First-principles data

| Crystal | Space group | Functional | Result |
|---|---|---|---|
| C2MoSi | P6_3mc, no. 186 | PET-OMat-S (machine-learned potential) | VRH shear modulus G 74.17 GPa; Hill-averaged Young's modulus 197.9 GPa; C11 301.4 GPa; C12 161.6 GPa; C13 114.2 GPa; C33 415.1 GPa |
| ordered Cd0.75Zn0.25S0.5Te0.5 | Pm, no. 6 | PBE | formation energy -0.48 eV/atom |